gaseous Si(NEt2)(OMe)2⁻, singlet, anion of: (diethylamido)dimethoxosilicon
functional: ωB97X-D3(BJ)
Si-N distance: 1.791 Å
shortest Si-O distance (center to ligand): 1.741 Å
longest Si-O distance (center to ligand): 1.758 Å
smallest N-Si-O angle: 98 degrees
largest N-Si-O angle: 100 degrees
O-Si-O angle: 94 degrees

gaseous AlMe(NCO)⁺, singlet, cation of: (isocyanato)(methyl)aluminium
functional: ωB97X-D3(BJ)
Al-C distance (center to ligand): 1.901 Å
Al-N distance: 1.686 Å
C-Al-N angle: 180 degrees

a shorted capacitor of polar (Pca21) ZrO2 (001) between Nb(110) electrodes, 8 cation planes thick, bcc Nb strained to fit the film, abrupt single-domain model, polarization counted from cubic fluorite
functional: r2SCAN+rVV10
remark: this method missed its lab check; includes any change in the interface's bonding
change in the electron barrier on polarization switching (pointing away from the electrode minus toward it): 0.31 eV
change in the electron barrier on polarization switching (pointing away from the electrode minus toward it, scaled to a thick film): 0.33 eV
effective screening length: 0.027 Å

AlN(10-10) slab whose top Al atoms each carry one NH2 and whose top N atoms each carry one H, reaction N-AlMeCl* + H → N-AlCl(CH2)* + H2 (hydrogen abstraction by a radical; following N-H* + AlMe2Cl → N-AlMeCl* + CH4; the grafted Al is bonded to one N and one NH2 of the surface), periodic cell with a 0.93 nm² cross section
functional: r2SCAN+rVV10
remark: not checked against measurements
activation barrier (from the adsorbed state): 0.26 eV
transition-state energy (relative to the separated reactants): 0.07 eV
reverse barrier (from the adsorbed products): 0.40 eV
overall barrier (largest rise from any state to a later one, desorption included): 0.26 eV

Rh2Si (001) surface [Pnma], outer planes as cut: Rh/Si/Rh/Rh at depths of 0.0/0.3/0.9/1.7 Å, axes: 5.5 × 3.9 × 7.4 Å
functional: rev-vdW-DF2
remark: not checked against measurements
work function: 4.97 eV

the gas-phase protolysis Ti(N(CH3)2)4 + NH3 → Ti(N(CH3)2)3(NH2) + HN(CH3)2
functional: ωB97M-V//ωB97X-D3(BJ)
remark: this method missed its lab check on transition metals' reaction enthalpies
reaction enthalpy at 298 K: 10.5 kJ/mol
Gibbs energy of reaction at 100 °C and 1 bar: -4.2 kJ/mol
Gibbs energy of reaction at 200 °C and 1 bar: -8.9 kJ/mol
Gibbs energy of reaction at 300 °C and 1 bar: -13.8 kJ/mol
Gibbs energy of reaction at 400 °C and 1 bar: -18.8 kJ/mol

In-Ga-Zn oxide (amorphous, 2:1:3 metal atomic ratio), In atom (bonded to 5 O; to 6 O without the defect; 2.55 Å from the defect) at an O vacancy holding one H (charge +1; as H on metal; the missing O was bonded to 1 In, 1 Ga and 2 Zn; nearest metals Ga at 1.8 Å, Zn at 2.0 Å, Zn at 2.4 Å, In at 2.6 Å and Zn at 3.5 Å)
functional: r2SCAN
remark: not checked against measurements; a learned potential made the glass; without the cell's charged background, about 0.2 eV higher per unit of positive charge; with the core hole its sign may differ
initial-state In 1s binding-energy shift (relative to its element's mean in the defect-free film): 0.52 eV
initial-state In 1s binding-energy shift (relative to the same atom without the defect): 0.25 eV

gaseous W(C6H6)(CO)3, name: (benzene)tricarbonyltungsten
functional: binary-encounter-Bethe (BEB) theory on Hartree-Fock orbitals with an ωB97M-V threshold
remark: not checked against measurements; Hartree-Fock's electronic state may differ from DFT's
electron-impact ionization rate coefficient (Maxwellian electrons, kT = 2 eV): 2e-15 m³/s
electron-impact ionization rate coefficient (Maxwellian electrons, kT = 3 eV): 9.7e-15 m³/s
electron-impact ionization rate coefficient (Maxwellian electrons, kT = 5 eV): 4.4e-14 m³/s
electron-impact ionization rate coefficient (Maxwellian electrons, kT = 10 eV): 1.9e-13 m³/s

In-Ga-Zn oxide (amorphous, 2:1:1 metal atomic ratio), Zn atom (bonded to 4 O; 3.58 Å from the defect) at an O vacancy (charge +2; the missing O was bonded to 1 In and 2 Ga; nearest metals Ga at 2.3 Å, In at 2.5 Å, Ga at 2.6 Å, In at 3.1 Å and In at 3.6 Å)
functional: r2SCAN
remark: such values missed their lab check; a learned potential made the glass
quadrupole coupling C_Q of ⁶⁷Zn: 32.8 MHz
field-gradient asymmetry η: 0.30

the gas-phase dissociative electron attachment e⁻ + La(SiH3)Cl2 → LaCl2⁻ + SiH3
functional: r2SCAN-D4//ωB97X-D3(BJ)
remark: not checked against measurements
thermochemical threshold energy at 0 K: 1.00 eV

a-Al2O3 with an OH site density of 7.2 sites/nm², reaction O-H* + Hf(NMe2)4 → O-Hf(NMe2)3* + HNMe2 (Hf(NMe2)4 = tetrakis(dimethylamido)hafnium) at a full inhibitor layer of (dimethylamino)trimethylsilane (bound by SiMe3(NMe2) + H* → SiC3H9* + C2H7N; 2.7 per nm²), lateral cell area: 1.11 nm²
functional: rev-vdW-DF2//r2SCAN+rVV10
remark: not checked against measurements; one patch of a glass that a learned potential made; the slab has a lower form
transition-state energy (relative to the separated reactants): 1.35 eV
activation barrier (from the adsorbed state): 2.04 eV
reaction energy (from the separated reactants to the adsorbed products): 0.92 eV
reaction energy (from the separated reactants to the separated products): 0.92 eV

monoclinic ZrO2 [P21/c], F interstitial complexed with a H interstitial (F_i–H_i), lowest formation energy configuration for each q
functional: HSE06
remark: the supercell may bias an open shell's anisotropy; not checked against measurements
slope of the formation energy with tensile biaxial strain in the (001) plane (charge +1, Fermi level at the valence band top): -43 meV/%
slope of the formation energy with tensile strain under uniaxial stress along [100] (charge +1, Fermi level at the valence band top): 43 meV/%